Simulation summary

trigonal Ga2Al4Sb3As3 in No. 156 by MACE-MPA-0 (machine-learned potential) -> bulk modulus K 60 GPa
monoclinic Sc2Cr2CSi2 in No. 12, P = 4 GPa by LDA -> DOS near EF (about ±0.2 eV) 0.389 states/eV per atom
monoclinic K2AuCuSe2 (potassium gold copper selenide) in No. 12, +1.5% (010) biaxial strain, out-of-plane dimension fixed by r2SCAN -> energy relative to the unstrained structure 2.390 meV per atom, ⟨σ∥⟩ (tension positive) 0.884 GPa
monoclinic intermetallic Mo5Ag2 in No. 12, with the lattice vectors of Mo5Cu2 by optB88-vdW -> DOS near EF (about ±0.2 eV) 0.765 states/eV per atom
orthorhombic TiHf2VO8 (titanium hafnium vanadium oxide) in No. 21 by r2SCAN -> electron spin polarization in an energy window around EF 98.55 %, highest spin moment of any atom 0.875 Bohr magnetons
monoclinic BaSbO3 in No. 12 by PBEsol -> ΔEf -2.16 eV/atom
Ti5Mo4Ni in P4/mmm by r2SCAN -> ΔEf -0.11 eV/atom
Ta7Co6 mu phase, +1% (0001) biaxial strain, out-of-plane dimension fixed by r2SCAN -> DOS near EF (about ±0.4 eV) 0.986 states/eV per atom, energy relative to the unstrained structure 4.717 meV per atom, ⟨σ∥⟩ (tension positive) 5.396 GPa
tetragonal RbCuMnTe2 (rubidium copper manganese telluride) in No. 119, under uniaxial strain of +2.4% in the [001] direction by HSE06 -> highest spin moment of any atom 4.450 Bohr magnetons, energy relative to the unstrained structure 1.381 meV per atom, stress along the uniaxial loading direction (positive for tension) 0.681 GPa
orthorhombic intermetallic FeSnPb in No. 46, AFM, alternating (100) planes by rMS-RPBEl -> net magnetic moment μ 0.00 Bohr magnetons per atom
monoclinic Ti3N2O in No. 12 by TM -> DOS near EF (about ±0.4 eV) 0.441 states/eV per atom
triclinic BaCaHgP2 (barium calcium mercury phosphide) in No. 1, P1-ordered, unlike-pair fraction 64% by PET-MAD-S 1.6+D3(BJ) (machine-learned potential) -> transverse wave speed cT in a polycrystalline solid 2.071 km s⁻¹, Debye temperature ΘD from the average sound velocity 230.2 K
orthorhombic HfSnO4 (hafnium tin oxide) in No. 65 by DD-PBE0 -> calculated electronic band gap 4.62 eV
tetragonal intermetallic Sr2AgBi in No. 123, initial structure: P4/mmm, variant 2 by PBEsol -> ΔEf -0.58 eV/atom
tetragonal intermetallic MoNi4 in No. 87, +2% (110) biaxial strain, out-of-plane dimension fixed by r2SCAN -> mean nearest-neighbor separation 2.538 Å, shortest Mo–neighbor distance in the first coordination shell 2.544 Å, longest Mo–X distance (X = first-shell neighbor) 2.585 Å
tetragonal Y2ZnSi (yttrium zinc silicide) in No. 123 by HSE06 -> calculated electronic band gap 0.00 eV